r²SCAN+rVV10 and r²SCAN predicts that Sr3P4 in Fdd2, no. 43 (remark: signs depend on the cell's orientation) has a piezoelectric modulus e15 of 0.04 C/m2, a piezoelectric modulus e24 of -0.06 C/m2, a piezoelectric modulus e31 of 0.08 C/m2, a piezoelectric modulus e32 of 0.06 C/m2 and a piezoelectric modulus e33 of 0.21 C/m2. r²SCAN predicts that wurtzite lanthanum mononitride has a maximum Pockels coefficient r_max of 9.11 pm/V, a maximum electro-optic figure of merit n³r of 149 pm/V and a maximum electro-optic figure of merit n³r/ε (ε along the field) of 7.32 pm/V. r²SCAN + SOC gives mobile electrons in Cu2ZnSnSe3S in P1, no. 1 (remark: The undoped crystal's own electrons and holes change the coefficient by 10 μV/K or more up to 10¹⁸ per cm³ at 600 K and up to 10¹⁹ at 900 K, and the second set's often at heavier doping and lower temperature too. Those values hang on the gap, and on giving electrons and holes the same relaxation time. r2SCAN usually makes a gap too narrow. HSE06 gives these bands a gap of 0.86 eV) a Seebeck coefficient (1e+18 cm⁻³ doping, 900 K) of -94 μV/K, a Seebeck coefficient (1e+19 cm⁻³ doping, 900 K) of -139 μV/K and a Seebeck coefficient (1e+20 cm⁻³ doping, 900 K) of -147 μV/K. r²SCAN predicts that Hf2SnC MAX phase in P63/mmc has a lattice vibrational free energy at 50 K of 44 meV atom⁻¹, a lattice vibrational free energy at 100 K of 41 meV atom⁻¹, a lattice vibrational free energy at 200 K of 24 meV atom⁻¹, a lattice vibrational free energy at 298 K of -3 meV atom⁻¹, a lattice vibrational free energy at 600 K of -124 meV atom⁻¹ and a lattice vibrational free energy at 1000 K of -343 meV atom⁻¹. r²SCAN predicts that Nb4O5 in P42/nmc has a one-dimensional r.m.s. amplitude of vibration of niobium atoms at 0 K of 0.030 Å and a one-dimensional r.m.s. amplitude of vibration of oxygen atoms at 0 K of 0.051 Å. r²SCAN gives BaNd2In2O7 in P42/mnm (at 300 K) a lattice thermal conductivity (k_L) of 2.9 W/m-K, a monoisotopic lattice thermal conductivity of 2.9 W/m-K, a phonon thermal conductivity κ_ph in grains of size 100 nm of 2.1 W/m-K, a phonon thermal diffusivity D_ph of 1.2 mm²/s, an isochoric heat capacity per unit volume of 2.34 MJ/(m³ K) and a heat-capacity-weighted relative anharmonic linewidth (% of phonon frequency) of 3.6. r²SCAN+U predicts that FeGeF6 in P-1, no. 2 has a lattice vibrational free energy at 50 K of 58 meV atom⁻¹, a lattice vibrational free energy at 100 K of 56 meV atom⁻¹, a lattice vibrational free energy at 200 K of 45 meV atom⁻¹, a lattice vibrational free energy at 298 K of 26 meV atom⁻¹, a lattice vibrational free energy at 600 K of -71 meV atom⁻¹ and a lattice vibrational free energy at 1000 K of -255 meV atom⁻¹. r²SCAN + SOC predicts that AgAuAl2O4 in P-6m2 (remark: The undoped crystal's own electrons and holes change the coefficient by 10 μV/K or more up to 10¹⁸ per cm³ at 600 K and up to 10¹⁹ at 900 K, and the second set's often at heavier doping and lower temperature too. Those values hang on the gap, and on giving electrons and holes the same relaxation time. r2SCAN usually makes a gap too narrow. HSE06 gives these bands a gap of 1.36 eV) has an intrinsic electrical conductivity divided by the relaxation time at 600 K of 0.022 ×10¹⁸ per Ω m s and an intrinsic electrical conductivity divided by the relaxation time at 900 K of 0.30 ×10¹⁸ per Ω m s.